First-principles data

BAs (F-43m), in uniaxial strain normal to (111), lateral lattice held; r2SCAN; in-plane normal stress in the [1-10] direction at the highest stress (tensile positive, compressive negative) 2.18 GPa; in-plane normal stress perpendicular to [1-10] at maximum stress (tension positive) 2.18 GPa; shortest interatomic distance d(B–As) at the highest stress for pairs that were neighbours before straining 2.09 Å; length of the longest original B–As bond at the stress maximum 2.43 Å